Computed values

r2SCAN+rVV10 predicts that amorphous B75N25 at 1.995 g/cm³ (remark: a learned potential made the glass) has a Young's modulus of 211 GPa, a mean coordination of 4.23, a mean bond length of 1.667 Å, a formation energy of -0.286 eV/atom and a pressure of -4.6 GPa.